{"formula": "monoclinic hafnium oxide", "case": "Sc_Hf-S_O, charge 0, spin 1/2, on the O site with 3 Hf at a mean 2.08 Å, about C1 symmetry, nucleus: S with 2 O at 2.35 to 2.62 Å, 1 Sc at 2.41 Å and 3 Hf at 2.44 to 2.85 Å, part of the defect and with the most spin", "xc": "DD-PBE0 on HSE06 geometries", "remark": "this charge is never the stable one", "e²Qq/h of ³³S [MHz]": -33.1, "local spin population from Voronoi analysis [electrons]": 0.537}
{"formula": "wurtzite aluminum nitride", "sg": "P6₃mc", "case": "S_N-Ge_Al, charge +1, spin 1/2, about Cs symmetry, nucleus: S with 3 Al at 2.23 to 2.27 Å and 1 Ge at 2.34 Å, part of the defect, 2.34 Å from the atom with the most spin", "xc": "r2SCAN on HSE06 geometries", "remark": "this charge is never the stable one", "e²Qq/h of ³³S [MHz]": -6.23, "local spin population from Voronoi analysis [electrons]": -0.006}